Simulation summary

VMo2TaSe8 (space group P3m1) was studied in HSEsol, where its largest spin moment on one atom equals 1.276 μB.
V3SnO8 (vanadium tin oxide) (space group P2) was studied in revTPSS, where its reflectance at 589 nm equals 18.52 %, its refractive index at 589 nm equals 2.506, its extinction coefficient at 589 nm equals 0.102, its refractive index at 193 nm equals 2.126 and its extinction coefficient at 193 nm equals 1.415.
CrCoCuSn intermetallic (space group P4/nmm) was studied in DFT (PBEsol), where its volume equals 13.6 Å³/atom.
Within vdW-DF-C09, Ag5SbTe4 (space group C2/m) (remark: doubtful: it includes the strain energy of another functional's geometry) is found to have a formation energy of 0.13 eV/atom.
CsAgCdS2 (space group I-4m2) was studied in HSE06 hybrid DFT, where its onset of strong absorption (10 per μm) equals 3.478 eV, its reflectance at 589 nm equals 16.88 %, its refractive index at 589 nm equals 2.394, its extinction coefficient at 589 nm equals 0.024, its refractive index at 193 nm equals 2.292 and its extinction coefficient at 193 nm equals 1.082.
Ba3As2S8 (space group P-3m1) (+0.75% biaxial strain parallel to (0001)) was studied in BLYP, where its hole mass (harmonic mean over directions) equals 0.818 m_e.
C2N4O4Te3 (space group C2/c) (at 3 GPa) was studied in HSE06+D3, where its volume equals 15.5 Å³/atom.
LiZnCdGaSe4 (space group I-4) (+1.5% biaxial strain in the (110) plane) was studied in GLLB-SC, where its mean electron effective mass equals 0.17 m_e.
NaBaCdSb (space group P-43m) was studied in SevenNet-0 (machine-learned potential), where its highest zone-centre vibration of the computed cell equals 121.5 cm⁻¹ and its energy relative to the F-43m order equals 59.54 meV/atom.
Within SevenNet-0 (machine-learned potential), Sc2FeAg intermetallic (space group P4/mmm) is found to have a bulk modulus of 68 GPa.
Within CHGNet 0.3.0+D3(BJ) (machine-learned potential), InBiV2O8 (indium bismuth vanadium oxide) (space group I-4) is found to have a volume of 12.1 Å³/atom.
Pd7Cu2 intermetallic (space group C2/m) was studied in EAM (force field) (remark: without LO-TO splitting), where its highest zone-center phonon frequency equals 205 cm-1.